DFT results

* solid Cr(C10H16Si)(CO)3 (C10H16Si has SMILES Cc1ccc([Si](C)(C)C)cc1), molecular solid, P21/c, 4 f.u. per primitive cell: rev-vdW-DF2 density 1.447 g/cm³, lattice constant along the unique axis 17.540 Å
* Y,Cl-codoped monoclinic Hf0.5Zr0.5O2 (P21/c) with Y on 6.25% of cation sites and Cl on 3.12% of anion sites, fully relaxed, single Hf15Zr15Y2O62Cl2 SQS: r2SCAN+rVV10 density 7.789 g/cm³, effective polar phonon frequency 335 cm-1